Calculated properties

* Pb2MgTeO6 (space group R-3): AFQMC on cohesion (with the RPA's size correction) atomisation energy per atom calculated with AFQMC 4.34 eV atom⁻¹, relative correlation contribution to the cohesive energy 55 %
* K2S (space group No. 225): AFQMC on cohesion (with the RPA's size correction) atomisation energy per atom calculated with AFQMC 2.84 eV atom⁻¹, relative correlation contribution to the cohesive energy 35 % [experiment: cohesive energy = 199.9 kcal/mol (experimental atomization energy per formula unit)]